r²SCAN run on SrMgAu (Pnma) finished: magnetization M = 0.00 μ_B/atom
r²SCAN run on BaFeS5Sm2 (I4/mcm, No. 140), anion: S finished: energy change on hydrolysis to give H2S = -0.61 eV per H₂O
r2SCAN+rVV10 run on Sr5Tl3 (I4/mcm, No. 140) finished: volume per atom = 38.5 Å³/atom
r2SCAN+rVV10 run on sulphur (P3221, No. 154) finished: magnetization M = 0.00 μ_B/atom
PBEsol run on GaN3Ti4(10-12) surface (P63/mmc, No. 194) finished: surface energy = 2.17 J m-2
r²SCAN run on Ga2O7Si2(100) surface (P21/c, No. 14) finished: E_vac − E_VBM = 8.45 eV
r2SCAN+rVV10 run on TlNiF6 (R-3) finished: magnetization M = 0.00 μ_B/atom
r²SCAN run on Al2AuZr (P4/mmm, No. 123) finished: magnetization M = 0.00 μ_B/atom
HSE06 run on K4O12Zr5 (P-3m1, No. 164) finished: computed band gap = 4.64 eV
r²SCAN run on Ni6TiW(0001) surface (P-6m2, No. 187) (remark: on the TiNi3 side of (0001), O next to Ti, H to Ni and Ti) finished: r2SCAN activation energy for dissociation of adsorbed H2O = 0.40 eV, ETS(H2O dissociation, r²SCAN) = -0.495 eV
r²SCAN run on CaZn11 (I41/amd, No. 141) finished: formation energy from the elements = -0.20 eV atom⁻¹
r²SCAN run on Cr3V5 (P4/mmm, No. 123) finished: density ρ = 6.75 g/cc, energy relative to competing phases = 20 meV/atom, cohesion energy = 4.21 eV atom⁻¹, total density of states (TDOS) at EF = 0.99 per eV per atom
PBEsol run on ThCr2Si2-type Ir2Si2Y finished: bulk elastic modulus = 191 GPa
r²SCAN run on Y2Ir2O7 (Fd-3m) finished: volume per atom = 11.9 Å³/atom
r²SCAN run on cobalt distannide(010) surface (C2/m, No. 12) finished: surface energy = 0.97 J m-2
r²SCAN run on Pd3Cu3Ga2 (P-4m2), neutral Ga vacancy, Ga-rich finished: formation enthalpy = 1.87 eV
r²SCAN run on Hf4N4Ti (I4/m, No. 87) finished: volume per atom = 12.4 Å³/atom
r2SCAN+rVV10 run on ordered CdSn0.5Si0.5As2(101) surface (I-4, No. 82) (remark: may be polar) finished: surface energy = 0.84 J m-2
PBEsol run on rocksalt lanthanum monosulphide (Fm-3m, No. 225) finished: density ρ = 5.81 g/cc, energy relative to competing phases = -149 meV/atom, total density of states (TDOS) at EF = 0.59 per eV per atom [expt.: density 5.75 g/cm³ (293 K)]
r2SCAN+U run on CaCu2O4 (I41/a, No. 88) finished: bulk elastic modulus = 131 GPa
r²SCAN run on Mo3Se3Tl (P63/m, No. 176) finished: elastic shear modulus = 21 GPa, Young's modulus E = 53 GPa
r²SCAN run on AgGa12Tb4 (Im-3m, No. 229) finished: elastic shear modulus = 49 GPa, Young's modulus E = 121 GPa
r2SCAN+rVV10 run on Be2CdTe3 (Cc, No. 9) finished: computed band gap = 2.29 eV
r²SCAN run on PrIrGe (Pnma) finished: volume per atom = 20.2 Å³/atom
r²SCAN run on CaN5Zr4 (I4/m, No. 87) finished: elastic shear modulus = 163 GPa, Young's modulus E = 396 GPa
r2SCAN+rVV10 run on MgPd2Sb(210) surface (Fm-3m, No. 225) finished: vacuum work function = 4.35 eV
LAK run on iron ditelluride (Pnnm, No. 58) finished: formation energy from the elements = 0.01 eV atom⁻¹ [expt.: FeTe2 (ε, Pnnm): formation enthalpy -17.3 kcal/mol, or -0.25 eV/atom (298 K)]
r2SCAN+rVV10 run on Cl6MgZr (P-31c, No. 163) finished: bulk elastic modulus = 17 GPa
r²SCAN run on Ga4SnSb2Te (I-42m), neutral Te vacancy finished: change in total cell magnetization due to one vacancy = 0.00 μ_B
r²SCAN run on As4Si3 (Cm, No. 8), no spin finished: formation energy from the elements = 0.00 eV atom⁻¹
RPBE run on Zr3InN (Pm-3m), (100) surface finished: non-dissociative N2 adsorption energy with the RPBE functional = -2.63 eV
r²SCAN run on N2PTi4 (Cmcm, No. 63) finished: bulk elastic modulus = 214 GPa